Calculated properties

monoclinic Ga2AlTe3 in C2/m by DD-r2SCANH with spin-orbit coupling => DD-r2SCANH minimum direct gap minus fundamental gap 0.03 eV
triclinic SrGeO3 in P-1 by DD-r2SCANH with spin-orbit coupling => DD-r2SCANH minimum direct gap minus fundamental gap 0.00 eV